Crystal, Space group, Method, Remark, ω_max(Γ) [cm⁻¹]
AuCuSn2, "P-3m1, #164", PET-OMat-S (machine-learned potential), without LO-TO splitting, 201
TiPdSi2, "Pmn21, #31", GGA-PBE, without LO-TO splitting, 376
Ga2Al3As4Sb, "R3m, #160", GGA-PBE, without LO-TO splitting, 356
Cs2SnBr2I4, "Imm2, #44", PET-OMat-S (machine-learned potential), without LO-TO splitting, 176
Mn2ZnS3, "Immm, #71", GGA-PBEsol, not the ground state; without LO-TO splitting, 272
ordered In0.5Ga0.5S, "R3m, #160", LDA, without LO-TO splitting, 333
In2GaSb2Bi, "Imm2, #44", PET-MAD-S 1.6 (machine-learned potential), without LO-TO splitting, 192
Na2CdSnTe4, I-42m, PET-OMAD-S (machine-learned potential), without LO-TO splitting, 189
ordered Hf0.5Zr0.5N, "P-6m2, #187", PET-OMAD-S (machine-learned potential), without LO-TO splitting, 636
MnNbO4, "I-4m2, #119", GGA-PBE, without LO-TO splitting, 576
BiNbTe4, "Pmn21, #31", PET-OMAD-S (machine-learned potential), without LO-TO splitting, 205
Zr2PbSi, "Pmn21, #31", MACE-MPA-0 (machine-learned potential), without LO-TO splitting, 318
Co2FeAl, P4/mmm, MACE-MPA-0 (machine-learned potential), without LO-TO splitting, 307
MnFeNi2, "Pmmm, #47", SevenNet-0 (machine-learned potential), not the ground state; without LO-TO splitting, 260
PdNiGe, "Amm2, #38", GGA-PBE, without LO-TO splitting, 269
AgCuAl3, "P3m1, #156", MACE-MPA-0 (machine-learned potential), without LO-TO splitting, 310